## Se4SnZr (space group P2/m)
r2SCAN results
remark: doubtful: it includes the strain energy of another functional's geometry
heat of formation: -0.94 eV per atom